We ran r2SCAN on the 12 non-hydroxyl O atoms (those within 4 Å of the defect) at interstitial H (charge +1; as a hydroxyl; nearest metals Zn at 2.4 Å, Zn at 2.6 Å, Zn at 2.6 Å, Zn at 2.6 Å and Zn at 2.7 Å) in amorphous InZnO_x (In/Zn = 1/2) (remark: not checked against measurements; a learned potential made the glass; the structure isn't a minimum in HSE06; without the cell's charged background, about 0.2 eV higher per unit of positive charge) and found that its mean initial-state ΔE_B(O 1s) relative to the same atoms with no defect is -0.02 eV.
When the 11 O atoms (those within 4 Å of the defect) at interstitial H (charge -1; as H on metal; nearest metals Zn at 1.7 Å, Zn at 1.7 Å, Zn at 2.9 Å, In at 2.9 Å and Zn at 3.1 Å) in amorphous InZnO_x (In/Zn = 1/3) is calculated with r2SCAN (remark: not checked against measurements; a learned potential made the glass; usually not the lowest form at this charge; without the cell's charged background, about 0.2 eV higher per unit of positive charge), the mean initial-state ΔE_B(O 1s) relative to the same atoms with no defect is -0.13 eV.
When the 91 O atoms in non-crystalline In–Ga–Zn oxide with [In]:[Ga]:[Zn] = 2:1:2 (no defects, quench #4) is calculated with r2SCAN (remark: not checked against measurements; a learned potential made the glass), the average initial-state O 1s binding energy shift of the 6 atoms coordinated by 1 In, 1 Ga and 1 Zn relative to the overall O average is 0.00 eV, the average initial-state O 1s binding energy shift of the 12 atoms coordinated by 1 In, 1 Ga and 2 Zn relative to the overall O average is 0.28 eV, the initial-state O 1s BE shift vs. the overall O mean, averaged over the 6 atoms with 1 In and 2 Zn nearest neighbors is -0.48 eV and the initial-state O 1s BE shift vs. the overall O mean, averaged over the 5 atoms with 1 In and 3 Zn nearest neighbors is -0.17 eV.
When the 13 non-hydroxyl O atoms (those within 4 Å of the defect) at interstitial H (charge +1; as a hydroxyl; nearest metals Ga at 2.4 Å, Ga at 2.5 Å, In at 2.5 Å, In at 2.6 Å and Ga at 3.1 Å) in amorphous InGaO_x (In/Ga = 1/1) is calculated with r2SCAN (remark: not checked against measurements; a learned potential made the glass; without the cell's charged background, about 0.2 eV higher per unit of positive charge), the mean initial-state ΔE_B(O 1s) relative to the same atoms with no defect is 0.14 eV.
We ran r2SCAN on the 11 O atoms (those within 4 Å of the defect) at an O vacancy (charge +2; the missing O was bonded to 4 In; nearest metals In at 2.3 Å, In at 2.5 Å, In at 2.6 Å, In at 2.7 Å and Zn at 3.2 Å) in amorphous In-Zn oxide (In:Zn = 5:1) (remark: not checked against measurements; a learned potential made the glass; without the cell's charged background, about 0.2 eV higher per unit of positive charge) and found that its mean initial-state ΔE_B(O 1s) relative to the same atoms with no defect is -0.01 eV.
We ran r2SCAN on the 12 O atoms (those within 4 Å of the defect) at an O vacancy (charge +2; the missing O was bonded to 2 In and 1 Zn; nearest metals In at 2.2 Å, In at 2.4 Å, Zn at 2.6 Å, Zn at 3.7 Å and Zn at 3.7 Å) in amorphous InGaZnO4 of low density (5.53 g/cm³) (remark: not checked against measurements; a learned potential made the glass; without the cell's charged background, about 0.2 eV higher per unit of positive charge) and found that its mean initial-state ΔE_B(O 1s) relative to the same atoms with no defect is 0.22 eV.
We ran r2SCAN on the 18 O atoms (those within 4 Å of the defect) at an O vacancy holding two H (charge 0; as two H on metals; the missing O was bonded to 3 In and 1 Ga; nearest metals In at 2.2 Å, In at 2.2 Å, In at 2.2 Å, Ga at 2.3 Å and In at 3.1 Å) in non-crystalline In–Ga–Zn oxide with [In]:[Ga]:[Zn] = 4:1:1 (remark: not checked against measurements; a learned potential made the glass) and found that its mean initial-state ΔE_B(O 1s) relative to the same atoms with no defect is 0.03 eV.
When the 12 O atoms (those within 4 Å of the defect) at interstitial H (charge -1; as H on metal; nearest metals In at 1.7 Å, In at 3.1 Å, In at 3.2 Å, Ga at 3.4 Å and Ga at 3.5 Å) in non-crystalline In–Ga–Zn oxide with [In]:[Ga]:[Zn] = 2:2:1 is calculated with r2SCAN (remark: not checked against measurements; a learned potential made the glass; usually not the lowest form at this charge; includes a lasting rearrangement of the glass; without the cell's charged background, about 0.2 eV higher per unit of positive charge), the mean initial-state ΔE_B(O 1s) relative to the same atoms with no defect is 0.00 eV.
We ran PBEsol on HSE06 geometries on the model's 3 O atoms bonded to one Hf and one Si in the amorphous HfO2 in a stack of (001) silicon with HfO2 over an interlayer of SiO2 (remark: atoms' shifts narrowly missed their lab check; one small model of the interface; includes this model's interface dipole) and found that its average oxygen 1s binding-energy shift without final-state effects, measured from the mean line position inside the amorphous SiO2 on the channel's upper surface is -0.54 eV, its minimum O 1s core-electron binding energy (CEBE) shift in the initial-state picture, relative to the mean CEBE inside the amorphous SiO2 atop the channel is -1.09 eV and its O 1s initial-state CLS, maximum (ref. mean line inside a-SiO2 on top channel face) is -0.11 eV.
When the model's 56 O atoms bonded to two Si in the amorphous SiO2 in a stack of bilayer of a-Hf0.5Zr0.5O2 on top of a-SiO2 is calculated with PBEsol on HSE06 geometries (remark: atoms' shifts narrowly missed their lab check; one small model of the interface; includes this model's interface dipole), the mean initial-state ΔBE(O 1s) relative to the a-Hf0.5Zr0.5O2 interior average is 0.08 eV, the minimum initial-state ΔBE(O 1s) vs. mean line in the a-Hf0.5Zr0.5O2 interior is -0.29 eV and the max initial-state ΔE_B(O 1s) relative to the average E_B inside the amorphous Hf0.5Zr0.5O2 is 0.55 eV.
When the 10 non-hydroxyl O atoms (those within 4 Å of the defect) at interstitial H (charge +1; as a hydroxyl; nearest metals In at 2.5 Å, In at 2.6 Å, In at 2.7 Å, In at 2.9 Å and In at 3.1 Å) in amorphous In-Ga-Zn oxide (In:Ga:Zn = 10:1:1) is calculated with r2SCAN (remark: not checked against measurements; a learned potential made the glass; includes a lasting rearrangement of the glass; without the cell's charged background, about 0.2 eV higher per unit of positive charge), the mean initial-state ΔE_B(O 1s) relative to the same atoms with no defect is 0.03 eV.
We ran r2SCAN on the 12 non-hydroxyl O atoms (those within 4 Å of the defect) at interstitial H (charge +1; as a hydroxyl; nearest metals Zn at 2.5 Å, Zn at 2.5 Å, Zn at 2.6 Å, Zn at 2.7 Å and Ga at 3.2 Å) in non-crystalline In–Ga–Zn oxide with [In]:[Ga]:[Zn] = 1:1:4 (remark: not checked against measurements; a learned potential made the glass; without the cell's charged background, about 0.2 eV higher per unit of positive charge) and found that its mean initial-state ΔE_B(O 1s) relative to the same atoms with no defect is 0.15 eV.
When the 12 O atoms (those within 4 Å of the defect) at an O vacancy holding one H (charge +1; as H on metal; the missing O was bonded to 1 In, 1 Ga and 2 Zn; nearest metals Ga at 1.7 Å, Zn at 2.1 Å, In at 2.5 Å, Zn at 2.8 Å and Zn at 3.5 Å) in non-crystalline In–Ga–Zn oxide with [In]:[Ga]:[Zn] = 4:2:3 is calculated with r2SCAN (remark: not checked against measurements; a learned potential made the glass; without the cell's charged background, about 0.2 eV higher per unit of positive charge), the mean initial-state ΔE_B(O 1s) relative to the same atoms with no defect is 0.11 eV.
When the model's 56 O atoms bonded to two Si in the amorphous SiO2 in a stack of a-SiO2 on a-InGaZnO4 (model 2) is calculated with PBEsol on HSE06 geometries (remark: atoms' shifts narrowly missed their lab check; one small model of the interface; includes this model's interface dipole), the mean initial-state ΔBE(O 1s) relative to the a-InGaZnO4 interior average is -0.09 eV, the minimum initial-state ΔBE(O 1s) vs. mean line in the a-InGaZnO4 interior is -0.65 eV and the max initial-state ΔE_B(O 1s) relative to the average E_B inside the amorphous InGaZnO4 is 0.50 eV.
When the 11 O atoms (those within 4 Å of the defect) at an O vacancy (charge +2; the missing O was bonded to 3 In; nearest metals In at 2.2 Å, In at 2.4 Å, In at 2.6 Å, In at 3.2 Å and In at 3.6 Å) in a-In2O3 is calculated with r2SCAN (remark: not checked against measurements; a learned potential made the glass; without the cell's charged background, about 0.2 eV higher per unit of positive charge), the mean initial-state ΔE_B(O 1s) relative to the same atoms with no defect is 0.09 eV.
When the 96 O atoms in amorphous In-Ga-Zn oxide (In:Ga:Zn = 1:3:2) (defect-free, quenched sample 4) is calculated with r2SCAN (remark: not checked against measurements; a learned potential made the glass), the initial-state O 1s BE shift vs. the overall O mean, averaged over the 15 atoms with 1 In and 2 Ga nearest neighbors is 0.04 eV, the average initial-state O 1s binding energy shift of the 6 atoms coordinated by 1 In, 2 Ga and 1 Zn relative to the overall O average is 0.06 eV, the average initial-state O 1s binding energy shift of the 11 atoms coordinated by 1 In, 1 Ga and 1 Zn relative to the overall O average is -0.26 eV, the average initial-state O 1s binding energy shift of the 5 atoms coordinated by 1 In, 1 Ga and 2 Zn relative to the overall O average is 0.17 eV and the initial-state O 1s BE shift vs. the overall O mean, averaged over the 3 atoms with 1 In and 3 Zn nearest neighbors is -0.31 eV.